DFT results

compound & system & theory & remark & ¹⁷O quadrupole coupling C_Q (eQV_zz/h) [MHz] & η$_{Q}$ \\
\hline
amorphous InGaZnO4 of low density (5.53 g/cm³) & O atom (bonded to 2 In and 1 Zn; 3.18 Å from the defect) at interstitial H (charge +1; as a hydroxyl; nearest metals In at 2.6 Å, Ga at 2.6 Å, In at 3.0 Å, Ga at 3.0 Å and Zn at 3.5 Å) & DFT-r2SCAN & such values missed their lab check; a learned potential made the glass; includes a lasting rearrangement of the glass & 5.61 & 0.31 \\